Simulation summary

CsLa2CuSe4 (Cmcm), (001) surface, ending in half a plane of CsCuSe over Se, from the bulk band edges
functional: r²SCAN+rVV10
CBM depth below vacuum: 3.30 eV

PbFCl-type NdSF (001) surface, S-terminated, with Nd beneath, from the bulk band edges
functional: HSE06 hybrid DFT
remark: 4f levels left out
CBM depth below vacuum: 4.90 eV

Na2Ta4O11 (R-3c), (01-12) surface, ending in Na0.5O (out of NaO) over TaO, from the bulk band edges
functional: r2SCAN meta-GGA
CBM depth below vacuum: 3.26 eV

Sn$_2$CoO$_5$ (001) surface (Cmcm), O-terminated, with SnO beneath, from the bulk band edges
functional: HSE06 hybrid DFT
CBM depth below vacuum: 4.62 eV